DFT results

1. C14H10Br4FeS9 (#2), at p = 2 GPa: rVV10+SOC magnetization M 0.13 μ_B/atom
2. Pd4Ag3Al (I4/mmm): r2SCAN V/N 15.6 Å³/atom
3. C9H5N (#2), at p = 0.5 GPa: rVV10 (remark: doubtful: the cell isn't fully relaxed) calculated E_g^dir 2.818 eV
4. V4Mo3Fe (P4/mmm): r2SCAN (remark: doubtful) reflectance at 589 nm 59.38 %, refractive index n (λ = 589 nm) 3.628, k (589 nm) 3.783, refractive index n (λ = 193 nm) 0.843, k (193 nm) 2.763
5. CuInSn2O6 (R3): WC (remark: doubtful: the average over energy may be far from the value at the Fermi level itself, and can even change the other way) density of states within about 0.2 eV of the Fermi energy 0.735 states/eV per atom
6. ThPb (P4/mmm): r2SCAN a-axis length 3.638 angstrom, lattice parameter c 4.550 angstrom, calculated density 12.11 g/cm3, avg. NN distance r_NN 3.434 angstrom, minimum distance from Pb to any other atom 3.434 angstrom; vs measured: ThPb (tetragonal, related to α-ThSi2, I41/amd): density = 12.51 g/cm³ (X-ray density, X-ray powder diffraction)
7. InAlSb2 (#160), +2% isotropic strain within the (0001) plane: rev-vdW-DF2 E_strain 7.229 meV/atom, mean in-plane stress σ_∥ (positive = tensile) 1.675 GPa
8. Y4BSeS2 (Imma), Imma order with 46% unlike pairs: HISS (remark: doubtful: it includes the strain energy of another functional's geometry) total energy with respect to the Cmmm-ordered phase 47.75 meV/atom
9. Cd3Hg3S2Se4 (#156): Stillinger-Weber (force field) bulk modulus K 56 GPa
10. bcc Y, at p = 2 GPa: PET-OMat-S (machine-learned potential) elastic constant C11 22.47 GPa, elastic constant C12 50.16 GPa, elastic constant C44 19.20 GPa
11. Bi3O4I (#123): MACE-MPA-0 (machine-learned potential) Hill shear modulus 22.19 GPa, Young's modulus (Voigt–Reuss–Hill average) 58.86 GPa, elastic constant C11 122.7 GPa, elastic constant C12 66.44 GPa, elastic constant C13 26.22 GPa, elastic constant C33 66.72 GPa
12. Ga8Se5S3 (#156): HSE06+D3 calculated E_g^dir 2.064 eV